Calculated properties

| Compound | Space group | System | Method | Theoretical energy gap between occupied and unoccupied states [eV] |
|---|---|---|---|---|
| KCd4P3 | R-3m, rhombohedral | point defect P_Cd[0] (3-fold site), under -3% of biaxial strain in the (0001) plane, 32-atom cell | HSE06 | 0.000 |